Calculated properties

| Crystal | Case | Theory | Remark | O 1s binding energy shift without final-state effects, relative to the O average in the defect-free film [eV] | Initial-state oxygen 1s core-electron binding energy minus that of the same atom without the defect [eV] |
|---|---|---|---|---|---|
| underdense amorphous InGaZnO₄ of density 4.75 g/cm³ | O atom (of a hydroxyl; neighbours Ga at 1.92 Å (which has 4 O), In at 2.21 Å (5 O); H at 0.992 Å; 0.99 Å from the defect) at interstitial H (charge -1; as a hydroxyl; nearest metals Ga at 2.5 Å, Zn at 2.7 Å, In at 2.8 Å, In at 3.1 Å and In at 3.1 Å) | r2SCAN | not checked against measurements; a learned potential made the glass; metals trap two of the electrons, and in HSE06 such forms are almost never as stable as charge +1; includes a lasting rearrangement of the glass; without the cell's charged background, about 0.2 eV higher per unit of positive charge; with the core hole its sign may differ | 0.81 | 0.74 |